r2SCAN+rVV10 with HSE06 band edges run on CaSe(100)/GaAs(110) stack finished: ΔEv (CaSe relative to GaAs) = -0.00249 eV, ΔEc (CaSe relative to GaAs) = 1.54 eV